First-principles data

Q: What does rev-vdW-DF2 on r²SCAN+rVV10 geometries give for the reaction Si-N + NH3 → Si-NH2 + H-N of one molecule with one Si-N bond in amorphous Si52N56H16 (a model of Si-rich SiN:H at 13 at.% H concentration) (at one 1.75 Å bond picked for a low transition state, with the attacked Si bonded to 3 N and 1 Si, and the leaving N to 1 H and 2 Si at angles of 109° and 123° to the bond) (remark: barely checked against measurements; the glass is a bond-switching model; probably about 0.2 eV too low, to judge by coupled cluster on molecules; the attacked bond doesn't fully break)?
A: The TS energy (relative to the isolated molecule and bare glass) is 0.30 eV and the activation energy relative to the molecule's lowest-energy state next to the bond is 1.17 eV.

Q: What does harmonic transition-state theory on rev-vdW-DF2 give for the reaction B2* → 2 B* on Si-terminated C54-TiSi2(111) (remark: this method missed its lab check on barriers; the saddle has no imaginary mode on a rigid slab; the surface itself rearranges; the barrier may be too low, as DFT didn't follow the whole path)?
A: The lg(k_fwd/s⁻¹) at 200 °C is -3.4, the lg(k_fwd/s⁻¹) at 300 °C is -0.5 and the lg(k_fwd/s⁻¹) at 400 °C is 1.5.

Task: estimate the HSE06 on r²SCAN geometries result for an In atom (neighbours O at 2.08, 2.15, 2.18, 2.24, 2.27 and 2.28 Å; nearest metal Ga at 3.01 Å; 4.54 Å from the defect) at an O vacancy (charge +1; the missing O was bonded to 1 Ga and 3 Zn; nearest metals Zn at 2.1 Å, Zn at 2.2 Å, Zn at 2.5 Å, Ga at 2.5 Å and Ga at 3.1 Å) in non-crystalline In–Ga–Zn oxide with [In]:[Ga]:[Zn] = 1:3:6 (remark: not checked against measurements; a learned potential made the glass; this method's Ga and In couplings were 30 to 70% too small in two measured radicals; the isotropic part lacks core polarization; this form is never the stable one in HSE06).
Answer: Fermi contact term for ¹¹⁵In -16.0 MHz, ¹¹⁵In hyperfine coupling tensor principal component (smallest in magnitude) -15.0 MHz, principal value of A(¹¹⁵In) with the second-largest magnitude -15.9 MHz and ¹¹⁵In A-tensor principal value (largest by absolute value) -17.0 MHz

Q: What does PBEsol on rescaled r²SCAN geometries give for H at a vacancy trap on the C sublattice of NbC in Fm-3m (remark: not checked against measurements)?
A: The log10 of the vacancy-to-host-atom ratio at which half of the hydrogen is trapped at 100 °C is -30.9, the log10 of the vacancy-to-host-atom ratio at which half of the hydrogen is trapped at 400 °C is -17.1 and the log10 of the vacancy-to-host-atom ratio at which half of the hydrogen is trapped at 800 °C is -10.8.